We ran revPBE on ordered AlP$_{0.5}$As$_{0.5}$ (F-43m, no. 216) (remark: doubtful: it includes the strain energy of another functional's geometry) and found that its formation enthalpy is -0.6 eV/atom.